Formula & Space group & System & Functional & Remark & Hole effective mass (harmonic mean over directions) [m₀] \\
\hline
Li2BeSnSe4 & I-4, No. 82 & under 0.5 GPa pressure & LDA & - & 0.466 \\
CO2 & P42/mnm & at 2 GPa & rVV10 & doubtful: two programs disagree under rVV10 & 2.442 \\